First-principles data

A Si atom (bonded to 4 F, and to O of the surface) of intact adsorbed SiF4 on amorphous HfO2 surface at a coverage of 6.7 F atoms per nm² (areal coverage of 0.84 per square nanometer) was studied in PBEsol ΔSCF on r²SCAN+rVV10 geometries (remark: not checked against measurements; one small patch, and a learned potential made the glass; the surface is metastable, as it has a lower form; a bond of the surface opens), where its core-level Si 2p3/2 binding-energy shift (relative to Si bonded to 4 F in gaseous SiF4) equals -2.44 eV. Within HSE06 ΔSCF on r²SCAN+rVV10 geometries, a Si atom (bonded to H and 3 N, and to N of the surface) of intact adsorbed SiH(NMe2)3 on adsorbate-free β-Si3N4(0001) (areal coverage of 0.67 per square nanometer) (remark: not checked against measurements; the surface is metastable, as it has a lower form; at best metastable, as a reacted form is lower) is found to have a core-level Si 2p3/2 binding-energy shift (relative to Si bonded to H and 3 N in gaseous SiH(NMe2)3) of 1.99 eV. A Si atom (bonded to 3 O and C) of intact adsorbed SiPh(OMe)3 on bare Mo(110) (coverage 0.65 per nm²) was studied in PBEsol ΔSCF on r²SCAN+rVV10 geometries (remark: not checked against measurements), where its core-level Si 2p3/2 binding-energy shift (relative to Si bonded to 3 O and C in gaseous SiPh(OMe)3, after adding the adsorbate-free surface's work function) equals 0.05 eV. Within HSE06 ΔSCF on r²SCAN+rVV10 geometries, a Si atom (in C4H13N2Si; bonded to H and 2 N, and to N of the surface) of reacted SiH(NMe2)3 (split into C4H13N2Si (on Ga and N) and C2H6N (on Ga)) on clean GaN(10-10) slab (areal coverage of 1.01 per square nanometer) (remark: not checked against measurements; other products may be lower) is found to have a core-level Si 2p3/2 binding-energy shift (relative to Si bonded to H and 3 N in gaseous SiH(NMe2)3) of 0.32 eV. Within PBEsol ΔSCF on r²SCAN+rVV10 geometries, a Si atom (in Cl3Si; bonded to 3 Cl, and to In of the surface) of the adsorbed product of the step Si2Cl6 → SiCl3* + SiCl3* (SiCl3 = trichlorosilyl) on clean InP(110) slab (areal coverage of 0.68 per square nanometer) (remark: not checked against measurements; the product may have lower forms) is found to have a core-level Si 2p3/2 binding-energy shift (relative to Si bonded to 3 Cl and Si in gaseous Si2Cl6) of -2.22 eV. A Si atom (in Cl4Si2; bonded to 2 Cl and Si, and to O of the surface; Si-Cl 2.05 to 2.09 Å, Si-Si 2.36 Å, Si-surface O 1.64 Å) of reacted Si2Cl6 (split into Cl4Si2 (on O) and 2 × Cl (on Ga)) on adsorbate-free β-Ga2O3(010) (areal coverage of 0.73 per square nanometer) was studied in PBEsol ΔSCF on r²SCAN+rVV10 geometries (remark: not checked against measurements; the surface is metastable, as it has a lower form; other products may be lower), where its core-level Si 2p3/2 binding-energy shift (relative to Si bonded to 3 Cl and Si in gaseous Si2Cl6) equals -1.43 eV. A Si atom (bonded to N and 3 C) of intact adsorbed SiMe3(NMe2) on fluorinated wurtzite ZnO(10-10) (F coverage 11.9 nm⁻²) (areal coverage of 0.75 per square nanometer) was studied in HSE06 ΔSCF on r²SCAN+rVV10 geometries (remark: not checked against measurements; the surface is metastable, as it has a lower form; a bond of the surface opens), where its core-level Si 2p3/2 binding-energy shift (relative to Si bonded to N and 3 C in gaseous SiMe3(NMe2)) equals 1.57 eV. Within r²SCAN ΔSCF on r²SCAN+rVV10 geometries, a Si atom (bonded to 3 C and Cl) of intact adsorbed SiMe3Cl on bare Pt(111) (coverage 0.94 per nm²) (remark: not checked against measurements; at best metastable, as a reacted form is lower) is found to have a core-level Si 2p3/2 binding-energy shift (relative to Si bonded to 3 C and Cl in gaseous SiMe3Cl, after adding the adsorbate-free surface's work function) of -0.44 eV, an initial-state part of the Si 2p3/2 shift (relative to Si bonded to 3 C and Cl in gaseous SiMe3Cl, after adding the adsorbate-free surface's work function) of 1.32 eV and a final-state (screening) part of the Si 2p3/2 shift (relative to Si bonded to 3 C and Cl in gaseous SiMe3Cl, after adding the adsorbate-free surface's work function) of -1.76 eV. Within PBEsol ΔSCF on r²SCAN+rVV10 geometries, a Si atom (bonded to F and 3 C) of intact adsorbed SiMe3F on O-covered Ir(111) (0.25 ML, fcc sites, 2×2) (areal coverage of 0.98 per square nanometer) (remark: not checked against measurements; the hole is probably overscreened in this small cell) is found to have a core-level Si 2p3/2 binding-energy shift (relative to Si bonded to F and 3 C in gaseous SiMe3F, after adding the adsorbate-free surface's work function) of -0.33 eV. A Si atom (in ClH2Si; bonded to 2 H and Cl, and to O of the surface) of reacted SiH2Cl2 (split into ClH2Si (on O) and Cl (with no bond to the surface)) on AlN(0001) with OH (θ = 3/4) and H2O (θ = 1/4) coadsorbed on separate top-layer Al atoms (areal coverage of 1.00 per square nanometer) was studied in PBEsol ΔSCF on r²SCAN+rVV10 geometries (remark: not checked against measurements; the slab has an unscreened polarization field; the surface is metastable, as it has a lower form; other products may be lower), where its core-level Si 2p3/2 binding-energy shift (relative to Si bonded to 2 H and 2 Cl in gaseous SiH2Cl2) equals -2.48 eV. Within r²SCAN ΔSCF on r²SCAN+rVV10 geometries, a Si atom (in Cl2HSi; bonded to H and 2 Cl, and to O of the surface) of reacted SiH2Cl2 (split into Cl2H2OSi (with OH from the slab, with no bond to the surface) and H (on Ge)) on (2×1)-reconstructed Ge(100) surface with one Ge–OH and one Ge–H per dimer, all Ge–OH on the same side of the row (areal coverage of 0.78 per square nanometer) (remark: not checked against measurements; other products may be lower) is found to have a core-level Si 2p3/2 binding-energy shift (relative to Si bonded to 2 H and 2 Cl in gaseous SiH2Cl2) of -1.17 eV, an initial-state part of the Si 2p3/2 shift (relative to Si bonded to 2 H and 2 Cl in gaseous SiH2Cl2) of 0.05 eV and a final-state (screening) part of the Si 2p3/2 shift (relative to Si bonded to 2 H and 2 Cl in gaseous SiH2Cl2) of -1.22 eV. A Si atom (in SiH2; bonded to 2 H, and to 3 Cu of the surface) of the adsorbed product of the step SiH2Cl* → SiH2* + Cl* (earlier: SiH2Cl2 dissociates at its bond to Cl) on bare Cu(111) (coverage 1.14 per nm²) was studied in RPBE ΔSCF on r²SCAN+rVV10 geometries (remark: not checked against measurements; the product may have lower forms), where its core-level Si 2p3/2 binding-energy shift (relative to Si bonded to 2 H and 2 Cl in gaseous SiH2Cl2, after adding the adsorbate-free surface's work function) equals -4.92 eV. A Si atom (bonded to N and H, and to 3 W of the surface) of intact adsorbed SiH3(NiPr2) on bare W(110) (coverage 0.88 per nm²) was studied in r²SCAN ΔSCF on r²SCAN+rVV10 geometries (remark: not checked against measurements; partly dissociated, with a bond stretched by over 18%; at best metastable, as a reacted form is lower), where its core-level Si 2p3/2 binding-energy shift (relative to Si bonded to 3 H and N in gaseous SiH3(NiPr2), after adding the adsorbate-free surface's work function) equals -1.14 eV, its initial-state part of the Si 2p3/2 shift (relative to Si bonded to 3 H and N in gaseous SiH3(NiPr2), after adding the adsorbate-free surface's work function) equals 1.89 eV and its final-state (screening) part of the Si 2p3/2 shift (relative to Si bonded to 3 H and N in gaseous SiH3(NiPr2), after adding the adsorbate-free surface's work function) equals -3.03 eV. Within PBEsol ΔSCF on r²SCAN+rVV10 geometries, a Si atom (in ClH2Si; bonded to 2 H and Cl, and to 2 O of the surface) of the adsorbed product of the step O-H* + SiH2Cl2 → O-SiH2Cl* + HCl on hydroxylated (-111) surface of monoclinic ZrO2 with 4.5 bridging OH groups per nm² (areal coverage of 0.75 per square nanometer) (remark: not checked against measurements; the product may have lower forms) is found to have a core-level Si 2p3/2 binding-energy shift (relative to Si bonded to 2 H and 2 Cl in gaseous SiH2Cl2) of -2.71 eV. Within HSE06 ΔSCF on r²SCAN+rVV10 geometries, a Si atom (in Cl2HSi; bonded to H and 2 Cl, and to O of the surface) of reacted SiHCl3 (split into Cl2HSi (on O) and Cl (on La)) on hydroxylated h-La2O3(0001) with 10.0 OH nm⁻² (areal coverage of 0.83 per square nanometer) (remark: not checked against measurements; one of several forms of this termination; the surface is metastable, as it has a lower form; other products may be lower; a little less sure, as it converged slowly) is found to have a core-level Si 2p3/2 binding-energy shift (relative to Si bonded to H and 3 Cl in gaseous SiHCl3) of -3.13 eV. A Si atom (bonded to 3 Cl and Si; one of 2 alike) of gaseous hexachlorodisilane (Si2Cl6) (in the isolated-molecule limit) was studied in all-electron r²SCAN ΔSCF on r²SCAN+rVV10 geometries, where its core-level Si 2p3/2 binding-energy shift (relative to Si bonded to 4 H in gaseous SiH4) equals 1.94 eV. A Si atom (bonded to H and 3 N) of intact adsorbed SiH(NMe2)3 on clean anatase TiO2(101) (areal coverage of 0.86 per square nanometer) was studied in HSE06 ΔSCF on r²SCAN+rVV10 geometries (remark: not checked against measurements; at best metastable, as a reacted form is lower), where its core-level Si 2p3/2 binding-energy shift (relative to Si bonded to H and 3 N in gaseous SiH(NMe2)3) equals 1.13 eV. Within r²SCAN ΔSCF on r²SCAN+rVV10 geometries, a Si atom (in Cl3Si; bonded to 3 Cl, and to Si of the surface) of the adsorbed product of the step Si-H* + SiCl4 → Si-SiCl3* + HCl on Si0.5Ge0.5(100)(2×1) surface with one hydrogen atom bonded to each end of every dimer (areal coverage of 0.82 per square nanometer) (remark: not checked against measurements; one random arrangement of the alloy; the product may have lower forms) is found to have a core-level Si 2p3/2 binding-energy shift (relative to Si bonded to 4 Cl in gaseous SiCl4) of -3.24 eV, an initial-state part of the Si 2p3/2 shift (relative to Si bonded to 4 Cl in gaseous SiCl4) of -1.19 eV and a final-state (screening) part of the Si 2p3/2 shift (relative to Si bonded to 4 Cl in gaseous SiCl4) of -2.05 eV. Within r²SCAN ΔSCF on r²SCAN+rVV10 geometries, a Si atom (in ClH2Si; bonded to 2 H and Cl, and to C of the surface) of reacted SiH2Cl2 (split into ClH2Si (on C and Si) and Cl (on Si)) on 4H-SiC slab with a bare (11-20) face (areal coverage of 0.93 per square nanometer) (remark: not checked against measurements; other products may be lower) is found to have a core-level Si 2p3/2 binding-energy shift (relative to Si bonded to 2 H and 2 Cl in gaseous SiH2Cl2) of -1.63 eV, an initial-state part of the Si 2p3/2 shift (relative to Si bonded to 2 H and 2 Cl in gaseous SiH2Cl2) of 0.63 eV and a final-state (screening) part of the Si 2p3/2 shift (relative to Si bonded to 2 H and 2 Cl in gaseous SiH2Cl2) of -2.26 eV. Within r²SCAN ΔSCF on r²SCAN+rVV10 geometries, a Si atom (bonded to 4 Br, and to N of the surface) of intact adsorbed SiBr4 on clean TiN(100) slab (areal coverage of 0.86 per square nanometer) (remark: not checked against measurements; partly dissociated, with a bond stretched by over 18%; at best metastable, as a reacted form is lower) is found to have a core-level Si 2p3/2 binding-energy shift (relative to Si bonded to 4 Br in gaseous SiBr4, after adding the adsorbate-free surface's work function) of -6.11 eV, an initial-state part of the Si 2p3/2 shift (relative to Si bonded to 4 Br in gaseous SiBr4, after adding the adsorbate-free surface's work function) of -3.76 eV and a final-state (screening) part of the Si 2p3/2 shift (relative to Si bonded to 4 Br in gaseous SiBr4, after adding the adsorbate-free surface's work function) of -2.35 eV.